Calculated properties

Compound & Space group & Functional & Lowest optical phonon at the zone centre (negative if imaginary) [cm⁻¹] \\
\hline
monoclinic SrGaTaSe5 & C2/c, No. 15 & PBEsol & -94.47 \\